## the gas-phase protolysis ScH2Cl + H2 → ScH3 + HCl
ωB97X-D3(BJ) results
Sc–Cl interatomic distance for the bond that reacts in the first reactant: 2.29 Å
BO_Mayer(Sc–Cl) of the reacting bond in reactant 1: 1.01
q_Hirshfeld(Sc) in the first reactant: 0.72 e
bond length r(H–H) for the reacting bond of reactant 2: 0.76 Å
Mayer bond order of the reactive hydrogen–hydrogen bond in reactant 2: 1.00

## vapor-phase conversion of ScCl3 and Ga(CH3)3 into Sc(CH3)Cl2 and Ga(CH3)2Cl by exchange of ligands
ωB97X-D3(BJ) results
Sc–Cl interatomic distance for the bond that reacts in the first reactant: 2.27 Å
BO_Mayer(Sc–Cl) of the reacting bond in reactant 1: 1.09
q_Hirshfeld(Sc) in the first reactant: 0.70 e
second reactant's reacting Ga–C bond length: 1.97 Å
MBO of the reacting Ga–C bond in reactant 2: 1.03
Ga Hirshfeld charge (reactant 2): 0.52 e

## gas-phase protolysis Sc(Me-amd)Cp2 + HCl → ScCp2Cl + HMe-amd, HMe-amd: N,N'-dimethylacetamidine, Me-amd: N,N'-dimethylacetamidinate
ωB97X-D3(BJ) results
new Sc–Cl bond length in the first product: 2.37 Å
Mayer bond order (MBO) of the newly formed Sc–Cl bond in the first product: 1.00
Hirshfeld atomic charge of scandium in product 1: 0.44 e
interatomic distance R(H-N) of the newly created bond in the second product: 1.00 Å
second-product Mayer bond order for the newly created H–N bond: 0.97

## reactant complex of the gas-phase ligand exchange ScCp2Cl + SiH3N(CH3)2 → Sc(N(CH3)2)Cp2 + SiH3Cl, calculated as a singlet
ωB97X-D3(BJ) results
r_Sc–Cl (bond cleaved in the reaction): 2.42 Å
Mayer bond order of the Sc–Cl bond broken in the reaction: 0.89
r_Si–N (bond cleaved in the reaction): 1.80 Å
Mayer bond order of the Si–N bond broken in the reaction: 0.84
r(Sc–N) for the bond made in the reaction: 2.41 Å
MBO(Sc–N) for the bond formed during the reaction: 0.30